{"compound": "CuIn3P2Te2", "space_group": "P-4m2", "method": "r2SCAN with spin-orbit coupling", "electronic band gap Eg at the r²SCAN+SOC level [eV]": 0.21}